DFT results

When MgNb2O4 (Pnnm, #58) (partner: Pd(001)) is calculated with r2SCAN+rVV10, the adhesion energy per unit area on Pd(001) calculated with r2SCAN+rVV10 is 1.59 J/m^2, the wetting ratio with the palladium (001) surface calculated using r2SCAN with the rVV10 van der Waals correction is 0.38 and the Pd(001) interface energy σ_int from r2SCAN+rVV10 is 2.21 J/m^2.